Computed values

Crystal, System, Functional, Remark, "E_f + Em (lowest formation energy, long-range migration barrier), q = +1 [eV]"
"interstitial H in loosely packed, low-density amorphous InGaZnO₄ (5.53 g/cm³)", "168-atom model no. 5, EF = E_CBM, chemical potential from ½H₂", r2SCAN, "a learned potential made the glass; the activation energy is too high, to judge by measurements", 0.05